## CsInP2S7 [C2, No. 5]
a calculation of effective masses (r2SCAN on HSE06's structure, without spin-orbit coupling) results
splitting between the top two valence bands at the VBM: 0.23 eV

## AlSe [R-3m]
r2SCAN results
splitting between the top two valence bands at the VBM: 1.51 eV

## PbB4O7 [Pmn21, No. 31]
a calculation of effective masses (r2SCAN on HSE06's structure, without spin-orbit coupling) results
splitting between the top two valence bands at the VBM: 0.38 eV

## RbBaPS4 [Pnma, No. 62]
a calculation of effective masses (r2SCAN on HSE06's structure, without spin-orbit coupling) results
splitting between the top two valence bands at the VBM: 0.06 eV

## Sr3Al3N5 [P-1, No. 2]
a calculation of effective masses (r2SCAN on HSE06's structure, without spin-orbit coupling) results
splitting between the top two valence bands at the VBM: 0.23 eV

## ordered Cd0.125Zn0.875Se [F-43m, No. 216]
a calculation of effective masses (r2SCAN on HSE06's structure, without spin-orbit coupling) results
splitting between the top two valence bands at the VBM: 0.00 eV

## CuIn2PS2 [Cm, No. 8]
a calculation of effective masses (r2SCAN on HSE06's structure, without spin-orbit coupling) results
splitting between the top two valence bands at the VBM: 0.09 eV

## La3MgAlS7 [P63]
a calculation of effective masses (r2SCAN on HSE06's structure, without spin-orbit coupling) results
splitting between the top two valence bands at the VBM: 0.00 eV

## HgGa2Se2 [R-3m, No. 166]
r2SCAN results
splitting between the top two valence bands at the VBM: 1.18 eV

## BiScTe3 [R3m, No. 160]
r2SCAN results
splitting between the top two valence bands at the VBM: 0.52 eV

## BaCu2SiS4 [P3121, No. 152]
a calculation of effective masses (r2SCAN on HSE06's structure, without spin-orbit coupling) results
splitting between the top two valence bands at the VBM: 0.17 eV